When CsAl2SbTe2 (P-4m2) is calculated with optB86b-vdW, the E_f is -0.6 eV atom⁻¹.
When Ba3Lu4O9 (R32) is calculated with HSE06 hybrid DFT, the E_f is -3.3 eV atom⁻¹.
We ran r2SCAN meta-GGA on Li5Zn2N3 (R-3m) and found that its K_0 is 88 GPa.
When PbIn16Se7S16 (Cmm2) (element: Pb) is calculated with a learned potential, harmonic, on a structure that the potential relaxed and DFT didn't, the frequency of the softest zone-centre optic mode with a machine-learning interatomic potential (negative when imaginary) is 15 cm-1, the maximum phonon frequency at Γ from a machine-learned interatomic potential (no NAC) is 361 cm-1, the phonon ω_min over cell-doubling q (ML potential, < 0 if imaginary) is -10 cm-1, the frequency of the most unstable phonon mode with a machine-learned interatomic potential (negative, or 0 if all modes are stable) is -10 cm-1 and the maximum phonon frequency (machine-learning potential) is 361 cm-1.
We ran r2SCAN meta-GGA on the (111) facet of fcc thorium and found that its E_surf is 1.1 J/m^2.
We ran r2SCAN+rVV10 on Zr3Ti3Mo4Te3Se7S10 (P3) and found that its mean atomic volume is 23 A^3/atom.
We ran r2SCAN meta-GGA on MgRh2Sn2 (P-3m1) and found that its E_f is -0.5 eV atom⁻¹.
We ran r2SCAN meta-GGA on C38-type manganese aluminum germanide (elements: metals) and found that its formation energy of the most stable exchange antisite pair is 0.58 eV.
When YZn2 (P6/mmm) is calculated with r2SCAN meta-GGA, the shear modulus is 48 GPa and the Young's modulus is 118 GPa.
We ran r2SCAN meta-GGA on Cs2Sc6S9 (P-31m) and found that its calculated E_g is 0.0 eV.
When TlZnInF6 (Pnma) is calculated with HSE06 hybrid DFT, the calculated direct gap E_g^dir is 5.71 eV and the calculated E_gap with SO coupling is 5.62 eV.
We ran r2SCAN meta-GGA on the (10-2) surface of beta′-MoO3 (P21/c) and found that its E_surf is 0.7 J/m^2.
When YIn3Se6 (R3) is calculated with a fit to the RPA's screening (on r2SCAN's bands), the range-separation parameter μ is 1.21 Å⁻¹.
When Y3Ni2Cu9 (Immm) is calculated with r2SCAN meta-GGA, the mass density is 7.48 g/cc, the energy above the convex hull of competing phases is 44 meV atom⁻¹, the atomization energy per atom is 4.24 eV atom⁻¹ and the N(E_F) is 0.46 per eV per atom.
We ran DFT (PBEsol) on NaCl-type PaAs and found that its K_0 is 128 GPa.
When PbSn3(SO4)4F8 (P1) is calculated with r2SCAN+rVV10, the net spin moment is 0.0 μB/atom.